With r²SCAN+rVV10, we obtain for Lu2CaTe4 (space group C2/m) a formation energy of -1.7 eV/atom.
Calculations on MnO(OH)2 (manganous acid) (space group P-1) with r²SCAN+U yield a formation energy of -1.4 eV/atom.
Calculations on K2AgC2N2 (space group I4/mmm) with DFT-r2SCAN yield a formation energy of -0.1 eV/atom.
With r²SCAN+rVV10, we obtain for Fe2TlCsSe4 (space group Cm) a formation energy of -0.7 eV/atom.
Calculations on LiNiSO5H (space group P-1) with r²SCAN+U yield a formation energy of -1.7 eV/atom.
With DFT-r2SCAN, we obtain for SnNaAs (space group P6_3mc) a formation energy of -0.4 eV/atom.
Calculations on Fe3O4F (space group P-1) with r²SCAN+U yield a formation energy of -1.8 eV/atom.
With r²SCAN+rVV10, we obtain for RbRu2O5Cl (space group Cm) a formation energy of -1.2 eV/atom.
With r²SCAN+rVV10, we obtain for CuCsS (space group Cmcm) a formation energy of -0.8 eV/atom.
Calculations on CrKH3 (space group P6_3/mmc) with DFT-r2SCAN yield a formation energy of -0.1 eV/atom.
With r²SCAN+rVV10, we obtain for HfHgSe2 (space group P-3m1) a formation energy of -1.1 eV/atom.
Calculations on Mg3HgSe4 (space group P-43m) with r²SCAN+rVV10 yield a formation energy of -1.1 eV/atom.
With DFT-r2SCAN, we obtain for CuNaKAs (space group Amm2) a formation energy of -0.4 eV/atom.
With r²SCAN+rVV10, we obtain for Ag2NaSI (space group Fmm2) a formation energy of -0.6 eV/atom.
With DFT-r2SCAN, we obtain for In3Ir (space group P4_2/mnm) a formation energy of -0.3 eV/atom.
Calculations on Li7N2Br (space group P-6m2) with r²SCAN+rVV10 yield a formation energy of -0.7 eV/atom.
With DFT-r2SCAN, we obtain for ScCoAl (space group R-3m) a formation energy of -0.4 eV/atom.
Calculations on GaBa2O3Cl (space group P4/nmm) with DFT-r2SCAN yield a formation energy of -2.7 eV/atom.
With r²SCAN+U, we obtain for Mo2VAlO6 (space group R32) a formation energy of -2.4 eV/atom.
Measurements on WO3 (P21/c) find a formation enthalpy of -196.3 kcal/mol. With r²SCAN+D4, we obtain for WO3 (tungstia) (space group I23) a formation energy of -2.3 eV/atom.
With r²SCAN+rVV10, we obtain for CaFeO2(OH) (space group P-3m1) a formation energy of -2.1 eV/atom.
Calculations on Ti2Ca2O5Cl2 (space group I4/mmm) with optB86b-vdW yield a formation energy of -3.1 eV/atom.
Experimentally, NiO (rocksalt, Fm-3m) has a formation enthalpy of -239.7 kJ/mol (298 K). Calculations on NiO (nickelous oxide) (space group R3m) with r²SCAN+U yield a formation energy of -1.2 eV/atom.
Calculations on RbSbB2O6 (space group R-3m) with DFT-r2SCAN yield a formation energy of -2.2 eV/atom.